DFT results

DFT (r2SCAN) predicts that Cl6KRbW [F-43m] (remark: doubtful: the cell and its end members may not have kept one structure) has an energy of mixing from Rb2WCl6 and K2WCl6 in the Fm-3m structure of 1.039 meV/atom.